Simulation summary

In5P2As3 [R3m] | PET-OMAD-S (machine-learned potential) | polycrystalline shear modulus in the Voigt-Reuss-Hill approximation: 27.03 GPa | E_Hill: 70.04 GPa | elastic modulus C11: 100.2 GPa | elastic modulus C12: 39.04 GPa | elastic modulus C13: 31.97 GPa | elastic modulus C33: 107.0 GPa
ordered NiGe0.25Si0.75 [Pm, monoclinic] | PET-OMat-S (machine-learned potential) | polycrystalline shear modulus in the Voigt-Reuss-Hill approximation: 58.69 GPa | E_Hill: 156.4 GPa
rutile platinum dioxide | PBE | D(E) averaged from about 0.2 eV below to about 0.2 eV above EF: 0.537 states/eV per atom
PdPtGe [Amm2] | LDA (remark: doubtful: it includes the strain energy of another functional's geometry) | formation enthalpy: -0.49 eV atom⁻¹
Zn3Mn [P4/mmm, tetragonal], (001) plane strained biaxially by -0.8% | PBEsol | magnetic moment per atom: 0.00 μB per atom
Sc3B5N8 [P3m1, trigonal] | SevenNet-l3i5 (machine-learned potential) (remark: doubtful: it includes the strain energy of another functional's geometry) | formation enthalpy: -0.47 eV atom⁻¹
ordered AlP0.5Sb0.5 [R3m, rhombohedral], (0001) plane strained biaxially by +0.8% | PBEsol | energy relative to the unstrained structure: 1.365 meV atom⁻¹ | mean in-plane normal stress in the tension-positive convention: 1.106 GPa
ordered InP0.5As0.5 [P-4m2, tetragonal], (100) plane strained biaxially by -2% | LDA (remark: doubtful: the gap is so narrow that the bands may be crossed or inverted) | calculated E_gap: 0.10 eV
indium antimonide-I, uniaxial strain ∥ [001]: +2% | HSE03 | calculated E_gap: 0.00 eV; vs measured: unstrained InSb (zincblende, F-43m): band gap 0.17 eV (300 K)
ordered In0.2Al0.8N [R3m, rhombohedral] | AM05 (remark: doubtful: it includes the strain energy of another functional's geometry) | formation enthalpy: -0.98 eV atom⁻¹
ZrHfMgBaO6 [Pmmm, orthorhombic] | PBEsol | ρ: 6.289 g/cm^3 | avg. NN distance rNN: 2.219 Å | a: 4.108 Å | unit cell dimension b: 5.819 Å | lattice parameter c: 5.824 Å | average nearest-neighbor distance at the 12-coordinate Mg site: 2.890 Å
HfZrSr2O6 [I4/m, tetragonal] | vdW-DF-C09 (remark: doubtful) | hole effective mass mh* harmonically averaged over directions: 2.540 mₑ
CuTi [C2/m, monoclinic] | SevenNet-0 (machine-learned potential) | bulk elastic modulus: 116 GPa
corundum-type In2O3 [R-3c] | SCAN (remark: doubtful: it includes the strain energy of another functional's geometry) | formation enthalpy: -1.85 eV atom⁻¹; vs measured: formation enthalpy -925.92 kJ/mol (α, 298 K)
Cr2PCl [R3m, rhombohedral] | rev-vdW-DF2 (remark: doubtful: the gap is so narrow that the bands may be crossed or inverted) | calculated E_gap: 0.04 eV
ordered Ge0.25Si0.75 [P2_1/m, monoclinic] | r2SCAN | atomic volume: 20.8 Å³/atom
Ga5AlN6 [P3m1], -1.5% biaxial strain in the (0001) plane | PBEsol | relative change in the (0001) interplanar spacing: 0.748 %
MgPbSSe [R3m] | PET-OMAD-S (machine-learned potential) | bulk elastic modulus: 59 GPa
AgCuCl2 [R3m] | GFN1-xTB (tight binding) | calculated E_gap: 1.70 eV
BiRbK2I6 [Fm-3m, cubic] | optB86b-vdW | calculated E_gap: 2.71 eV
B4SbAs3 [P-43m, cubic] | PBEsol | isotropic Poisson ratio (VRH): 0.162 | hardness (Vickers, empirical estimate): 17.03 GPa | speed of sound (longitudinal, polycrystalline): 7.120 km s⁻¹ | transverse elastic wave velocity in the polycrystal: 4.523 km s⁻¹ | Debye temperature ΘD from the average sound velocity: 604.8 K
omeiite (OsAs2) [Pnnm, orthorhombic], (010) plane strained biaxially by +1% | PBEsol (remark: without LO-TO splitting) | highest-frequency Γ mode without LO–TO splitting: 319 cm⁻¹
orthorhombic zinc germanium nitride [Pna2_1, orthorhombic], (010) plane strained biaxially by +1.2% | HSE06@PBE | calculated minimum direct band gap: 2.858 eV; vs measured: unstrained ZnGeN2 (Pna21): band gap 3.4 eV (photoluminescence)
Ni6Si2Ge [P-6], at 10 GPa | r2SCAN | atomic volume: 10.6 Å³/atom
ordered AlP0.5As0.5 [R3m, rhombohedral] | r2SCAN | electron effective mass: 0.32 mₑ
SnGeSi4O12 [C2], -2.4% biaxial strain in the (001) plane | PBEsol | a: 8.667 Å | unit cell dimension b: 4.786 Å | lattice parameter c: 11.33 Å | ρ: 3.502 g/cm^3 | avg. NN distance rNN: 1.651 Å | shortest bond length from Ge to its first coordination sphere: 1.740 Å
ordered Ge0.5Si0.5O2 [Cmmm, orthorhombic], uniaxial strain ∥ [100]: +0.8% | revPBE+D3(BJ) | hole effective mass mh* harmonically averaged over directions: 1.325 mₑ | energy relative to the unstrained structure: 0.779 meV atom⁻¹ | uniaxial stress σ (positive in tension): 3.740 GPa
Ba4BiSb [I4mm] | AM05 | D(E) averaged from about 0.2 eV below to about 0.2 eV above EF: 0.517 states/eV per atom
MnCaS3 [I4/m, tetragonal] | PBE | magnetic moment per atom: 0.05 μB per atom
K2Ge2PSb [P3m1, trigonal] | PBE (remark: without LO-TO splitting) | highest-frequency Γ mode without LO–TO splitting: 297 cm⁻¹
CdCu [Pm-3m, cubic], (001) plane strained biaxially by +1.5% | LAK | D(E) averaged from about 0.2 eV below to about 0.2 eV above EF: 0.262 states/eV per atom | ⟨vF⟩: 14.39 10⁵ m/s | mean in-plane normal stress in the tension-positive convention: 0.814 GPa
ordered AlTe0.5Se0.5 [P3m1, trigonal] | rev-vdW-DF2 | calculated minimum direct band gap: 1.240 eV